Calculations on an Y substitutional on Hf neighboring a Sr substitutional on Hf in HZO (#7) (polar orthorhombic phase, Hf and Zr in alternate (001) planes, charge 0, spin 1/2, about C1 symmetry, nucleus: Sr with 8 O at 2.34 to 2.86 Å, part of the defect, 2.45 Å from the atom with the most spin) with DD-PBE0 on HSE06 geometries (remark: a lower, rearranged state exists) yield a ⁸⁷Sr quadrupolar coupling constant C_Q of -85.0 MHz and a net spin within the atom's Voronoi cell of 0.000 electrons. Calculations on Cr on Ti's site in tetragonal SrTiO3 (I4/mcm) (charge +1, spin 1/2, about C1 symmetry, nucleus: Sr with 12 O at 2.65 to 2.95 Å, 3.31 Å from the atom with the most spin) with r2SCAN on HSE06 geometries (remark: some of the distortion may be the host's own) yield a ⁸⁷Sr quadrupolar coupling constant C_Q of 7.55 MHz and a net spin within the atom's Voronoi cell of 0.001 electrons.